Formula  Space group  System  Functional  Remark  Result
amorphous mixed oxide of indium, gallium and zinc in the atomic proportions 2:2:1  -  O atom (neighbours Ga at 1.81 Å (which has 4 O), Ga at 1.95 Å (5 O), Zn at 2.08 Å (5 O)), no defects, quench #6, broadening = 1 eV, energy calibrated to expt. ZnO peak  r2SCAN with a full core hole  not checked against measurements; a learned potential made the glass  absolute height of the 1st of 2 peaks in the oxygen K-edge absorption spectrum 1.17 Mb; cross section at the 2nd of 2 maxima in the O K-edge NEXAFS 0.56 Mb
V_Si near the SiO2/4H-SiC(11-20) interface  -  in 4H-SiC at 0.7 Å from interface 1, a (3C, 1O)-coordinated site  HSE06  one site in one model; one charge is only metastable; the defect moves or rebonds away from this site; includes a wider rearrangement of the stack; its rebonding leaves an atom further out short of a bond; this method missed its lab check; includes rebonding  optical charge-transition level from charge -2 to -1, relative to the 4H-SiC VBM 1.78 eV; Franck-Condon shift in the final state of the -2 → -1 charge transition 1.54 eV; mass-weighted distortion ΔQ (-1/-2) 20.3 amu^½ Å
perovskite SrTiO3/SrHfO3 (001) superlattice  -  1:3 layering, zero stress, Pc, pc axes labelled a ≤ b, monodomain at 0 K, strain held fixed  LDA  not checked against measurements; the cell is polar, so this may be a frozen ferroelectric's response; omits the quantum motion that keeps real SrTiO3 non-polar  mean out-of-plane relative permittivity over a field sweep of ±1 MV cm⁻¹ 37.7; polarization response to 1 MV/cm along the superlattice normal, in the stiffer sense 3.24 μC cm⁻²; energy density stored at 1 MV/cm normal to the layers, in the stiffer sense 1.61 J/cm³; induced polarisation at 1 MV/cm normal to the layers, in the softer sense 3.26 μC cm⁻²; W_st at 1 MV/cm out of plane, in the softer sense 1.63 J/cm³
α-Si3N4  P31c  C on Si's site, on the 6c site with 4 N neighbours at a mean 1.74 Å  r²SCAN  -  C off-site displacement, q = +1 0.67 Å
Pt  Fm-3m, cubic  [011] step on the (100) surface, unreconstructed monolayer-high step modeled by a (11 -1 1) vicinal slab with 15.2 Å terraces, site-averaged over Pt having 8 neighbors within a radius of 3.32 Å  PBEsol  -  displacement u_⊥ from the bulk lattice site (normal to the vicinal plane, positive outwards) -0.07 Å; average relative bond-length change Δd/d_bulk -1.0 %; occupied d-band center relative to the Fermi level -2.62 eV
HfO2  -  recoiling O atom, monoclinic baddeleyite structure, axes a < b < c, β = 99°, bonded to 3 Hf, 192-atom cell at 0 K, kicked along [1 -0.98 0.34], 17° from pointing at a bonded neighbour, on a line that passes 0.6 Å from the Hf atom 2.0 Å ahead, one trajectory after a recoil of 42.8 eV  RPBE on r2SCAN geometries  not checked against measurements; the pseudopotentials are a few % off in the closest collision  trajectory's peak potential energy above that of the defect-free crystal 31.89 eV
zircon-type HfSiO4  -  Ru_Si, each chemical potential set to the energy per atom of the pure element  rev-vdW-DF2 with HSE06 band edges  not checked against measurements  formation energy for E_F in the middle of the band gap 8.92 eV; lowest-formation-energy charge state at midgap 0.00 e
monoclinic ZrO2  -  Co_Zr, charge +2, spin 5/2, about C1 symmetry, nucleus: O with 1 Co at 1.73 Å and 2 Zr at 2.26 Å, 1.73 Å from the atom with the most spin  r2SCAN on HSE06 geometries  a lower, rearranged state exists; the ground state is unsure; in a test radical the isotropic part was over 25% off the all-electron value  ¹⁷O isotropic hyperfine coupling constant -11.8 MHz; axial component of the ¹⁷O hyperfine tensor, (A∥ − A_iso)/2 -6.61 MHz
In-Ga-O in the amorphous phase (In:Ga at. ratio 1:5)  -  Ga atom (bonded to 4 O; 3.97 Å from the defect) at an O vacancy holding one H (charge -1; as H on metal; the missing O was bonded to 3 Ga; nearest metals Ga at 2.0 Å, Ga at 2.2 Å, Ga at 2.2 Å, Ga at 3.4 Å and In at 3.5 Å)  r²SCAN  such values missed their lab check; a learned potential made the glass; it may ionize in a larger cell; metals trap two of the electrons, and in HSE06 such forms are almost never as stable as charge +1  gallium-71 quadrupolar coupling C_Q 15.8 MHz; asymmetry η_Q of the quadrupole coupling tensor 0.67
fourth intermediate in the aqueous cleavage of the Si-N bond of Si(CH3)(NH2)2-NHSiH3 (a cluster model of SiCN) by H2F3⁻  -  3 further explicit waters, etchant at 1 mol/L, associative path; at this point: adduct  B3LYP-D4/C-PCM  -  internuclear distance of the scissile Si–N bond to the leaving group 1.977 Å
3C-SiC  -  (B_Si–V_Si) defect complex, lowest-energy configuration for each charge state  DD-r2SCAN  the spin is unsure; the pair may not be bound; not checked against measurements  ΔV_rel (q = -2, E_F = E_V) -3.1 Å^3; relaxation volume in charge state -2 with the Fermi level at the conduction band minimum -2.5 Å^3; min. slope of formation energy vs. (001) biaxial tensile strain across orientational variants of the defect, q = -2, E_F = VBM 29 meV/%; (dE_f/dε_∥)_max over orientations, (001) biaxial strain, tension positive, q = -2, E_F = E_VBM 77 meV/%; strain sensitivity of the defect formation energy under [110] uniaxial tensile stress, signed minimum over orientations (q = -2, Fermi level at VBM) 0 meV/%; max ∂E_form/∂ε for [110] uniaxial stress, tension positive, maximum taken over orientations, charge state q = -2, ε_F = VBM 54 meV/%
homogeneous gas reaction in which IrCl(CO)2 oxidatively adds CH3CH2I to afford Ir(C2H5)ClI(CO)2  -  -  transition-state theory with Eckart tunneling on PBE0-D3(BJ)//ωB97X-D3(BJ)  the same calculation in ωB97M-V missed its lab check on rates; may be far slower at low pressure; backside and radical paths weren't searched  log10 of the bimolecular rate constant in cm³/(molecule·s) at 100 °C (high-pressure limit) -16.1; log10 of the bimolecular rate constant in cm³/(molecule·s) at 200 °C (high-pressure limit) -15.9; log10 of the bimolecular rate constant in cm³/(molecule·s) at 300 °C (high-pressure limit) -15.8; log10 of the bimolecular rate constant in cm³/(molecule·s) at 400 °C (high-pressure limit) -15.6